DFT results

amorphous InGaZnO4 of low density (5.24 g/cm³), O atom (neighbours Zn at 1.95 Å (which has 4 O), Zn at 1.97 Å (4 O), In at 2.12 Å (6 O), In at 2.37 Å (6 O); 2.49 Å from the defect) at interstitial H (charge 0; as H on metal; nearest metals Zn at 1.8 Å, In at 2.4 Å, Zn at 2.6 Å, In at 2.7 Å and Zn at 2.8 Å) / r²SCAN (remark: a learned potential made the glass; the structure isn't a minimum in HSE06; this form is never the stable one in HSE06) / isotropic hyperfine interaction constant of the ¹⁷O nucleus -33.1 MHz / principal value of A(¹⁷O) with the smallest magnitude -15.4 MHz / ¹⁷O hyperfine coupling A_yy (intermediate-magnitude principal value) -15.7 MHz / largest-magnitude ¹⁷O A-tensor principal component -68.1 MHz
(101) face of alpha-cristobalite (SiO₂) bearing 4.9 silicon-bonded CH₃ groups per square nanometer, surface O atom (bonded to 2 Si, and to Al of the adsorbate; 1.5 Å below the adsorbate-free surface's top heavy atom) beside intact adsorbed AlCl3, coverage 0.61 per nm² / r²SCAN ΔSCF on r²SCAN+rVV10 geometries (remark: its lab check passed, but had no case like this) / O 1s core-level binding energy (CLBE, from the surface's pre-adsorption vacuum level, aligned to one measured peak) 538.32 eV / oxygen 1s core-electron binding energy shift (ΔCEBE) from the same level in the substrate 1.50 eV / initial-state part of BE(O 1s) − BE(substrate O 1s) 1.77 eV / final-state contribution to the O 1s core-level shift relative to the substrate peak -0.27 eV
a-HfO₂ (6.7 OH/nm²), reaction BuNH2 → C4H10N* + H* (by N-H scission; BuNH2 = butylamine), 1.19 nm² cell, gas at 10 Pa / transition-state theory on r²SCAN+rVV10 (remark: this method missed its lab check on sticking probabilities; a lower path may exist; one patch of a glass that a learned potential made; the product can fall back, so it assumes a further step that takes 1 s; with estimated vibrations) / log₁₀ of the net reaction rate per surface site (s⁻¹) at 150 °C, side reactions ignored -12.2 / log₁₀ of the net reaction rate per surface site (s⁻¹) at 250 °C, side reactions ignored -10.6 / log₁₀ of the net reaction rate per surface site (s⁻¹) at 350 °C, side reactions ignored -11.1 / log₁₀ of the net reaction rate per surface site (s⁻¹) at 450 °C, side reactions ignored -11.6